Computed values

[r2SCAN+U] CrWF6 (R32): calculated direct band gap = 2.34 eV
[HSE06] ZnMo₂O₆ (P1, no. 1): calculated direct band gap = 2.23 eV
[r2SCAN+rVV10] Ga2GeTe4 (P21): calculated direct band gap = 0.95 eV
[HSE06] Rb₂LiSc₃S₆ (R3m, no. 160): calculated direct band gap = 1.95 eV
[HSE06] Cs₂ZrMoO₆ (Fm3̄m, no. 225): calculated direct band gap = 2.60 eV
[r2SCAN+rVV10] MgB4O7 (Cc): calculated direct band gap = 6.24 eV
[HSE06] Be(SCN)₂ (P4̄m2, no. 115): calculated direct band gap = 2.90 eV
[HSE06] HfP₂S₆ (Fdd2, no. 43): calculated direct band gap = 3.38 eV
[r2SCAN] Ge₂Si (Cmcm, no. 63): calculated direct band gap = 0.50 eV
[HSE06] Zn2Fe6S11 (C2): calculated direct band gap = 2.14 eV
[r2SCAN+U] CoGaO₃ (C2/m, no. 12), spin-paired calculation: calculated direct band gap = 2.30 eV
[HSE06] zinc-blende MgTe: calculated direct band gap = 3.33 eV; vs expt.: band gap = 3.4 eV (zincblende, direct, low temperature)
[r2SCAN+rVV10] Hf2O3(TeO3) (P21/c): calculated direct band gap = 3.16 eV
[r2SCAN+U] Sr₂CoPdO₄ (I4/mmm, no. 139): calculated direct band gap = 1.15 eV
[r2SCANh] MgZnBe₄N₄ (P2/m, no. 10): calculated direct band gap = 5.18 eV, crystallographic density D_x = 3.99 g/cc, decomposition energy (negative if stable) = 39 meV/atom
[HSE06] SrIrO₄ (P2/c, no. 13): calculated direct band gap = 2.19 eV